Q: What does RPBE give for Ru5GeSi2 [P2/m] (remark: doubtful: the average over energy may be far from the value at the Fermi level itself, and can even change the other way)?
A: The density of states within about 0.4 eV of the Fermi level is 0.779 states/eV per atom.

Q: What does DFT-PBE give for Zr5AgSb3 [P63/mcm] (+1.6% uniaxial strain along [11-20], other dimensions held)?
A: The density of states within about 0.4 eV of the Fermi level is 0.672 states/eV per atom, the energy relative to the unstrained cell is 3.399 meV/atom and the uniaxial stress, positive in tension is 3.112 GPa.